Crystal  Space group  System  Theory  Remark  Surface energy [J/m²]
Sr2InRuO6  P21/c  (11-3) surface  r²SCAN  perhaps lowered by a distortion  1.28
B20 NiSi (201)  No. 198  NSP calculation  GGA-PBEsol  -  1.11
Sn₄ZrO₁₀ (-112)  No. 2  -  r²SCAN  -  1.35
Al₈Mn₄Sc (101)  No. 139  -  r²SCAN  -  1.68
h-MnTbO₃ (10-10)  -  -  r²SCAN  -  1.04
NaTl3Se4  P2/c  (121) surface  r2SCAN+rVV10  -  0.33
Mo5Ge3  I4/mcm  (101) surface  r²SCAN  -  1.83
SnNi₄Sc (110)  No. 216  NSP calculation  r²SCAN  -  1.77
SnCa₆O₈ (210)  No. 225  -  r²SCAN  -  1.29
MgHg2Cd2Se5  C2  (30-1) surface  r2SCAN+rVV10  -  0.43
GaNi₉B₈ (100)  No. 63  NSP calculation  r²SCAN  -  1.99
Mg₂Sc₂Y (061)  No. 63  -  GGA-PBEsol  -  1.11
Zn₃AgCa₂ (31-2)  No. 8  -  r2SCAN+rVV10  -  0.99
CuNa₂O₂ (101)  No. 71  -  r²SCAN  -  0.67
Bi₂PdBa₃ (013)  No. 62  -  r2SCAN+rVV10  -  0.57
TaNiO₄ (301)  No. 109  -  r²SCAN  may be polar  1.14